Calculated properties

Task: estimate the ωB97M-V//r2SCAN+rVV10 result for an inhibitor layer of hexanethiol (bound by HexSH + OH* → C6H13S* + H2O) on amorphous SiO2 with 4.1 OH per nm² (1.45 nm² cell) (remark: r2SCAN+rVV10 missed its lab check on layers' densities and losses; one patch of a glass that a learned potential made; the slab has a lower form; this layer may not form).
Answer: differential reaction energy per molecule between coverages of 0 and 0.7 nm⁻² -0.08 eV, differential reaction energy per molecule between coverages of 0.7 and 1.4 nm⁻² 0.25 eV, differential reaction energy per molecule between coverages of 1.4 and 2.1 nm⁻² 0.09 eV and differential reaction energy per molecule between coverages of 2.1 and 2.8 nm⁻² 0.29 eV

Task: estimate the PBEsol result for a pseudomorphic Ni overlayer on Cu(110) (remark: the same calculation in r2SCAN+rVV10 missed its lab check on wetting).
Answer: differential formation energy per atom of monolayer 1, unstrained bulk metal reference (wetting if negative) 0.50 eV, formation energy per atom of monolayer 2 relative to the unstrained bulk metal -0.02 eV, formation energy per atom of monolayer 3 relative to the unstrained bulk metal 0.04 eV, Δγ for the first monolayer, bulk-metal reference 0.89 J m-2, mean adatom binding energy in the first ML, gas-phase atom reference (positive = bound) 4.96 eV and first-monolayer subsurface energy relative to the surface overlayer, per atom (negative if burial is favoured) -0.36 eV

Task: estimate the PBE0-D3(BJ)//ωB97X-D3(BJ) result for the gas-phase dissociation AlMe2(OtBu) → AlMe2 + OtBu (remark: not checked against measurements).
Answer: BDE(0 K) 4.81 eV

Q: What does HSE06 give for one N atom replacing one O atom in a-InGaZnO4 (O site, original bond lengths 1.91 Å (Zn) and 2.09, 2.18, 2.27 Å (In)) (remark: a learned potential made the glass; not checked against measurements, and a related check on crystals missed; the RPA puts such levels lower in energy; one site in one model)?
A: The charge-state transition level (+1/−1) under the CBM is 1.49 eV.